We ran r2SCAN on r2SCAN+rVV10 geometries on an m-ZrO2 (001) slab in vacuum (P21/c, 6 cation layers) (2×1 cell, bare, doped with 1 Ti for Zr per 54 Å² cell, dopants in the second cation layer) (remark: not checked against measurements) and found that its dissolution energy of rutile TiO2 with displaced host cations forming monoclinic ZrO2 is 0.024 eV per Ti and its E_vac offset change vs. undoped film (dopant-side face − far face) is 0.03 eV.